Simulation summary

## CsCl-type CaTl (space group Pm-3m, No. 221), Hf-on-Ca substitution (Hf$_{Ca}$), dopant: Hf, 6.25%
r2SCAN results
lattice constant a: 3.835 Å
mean distance from the doped site to its 8 nearest neighbours: 3.181 Å
change in volume per atom: -1.720 %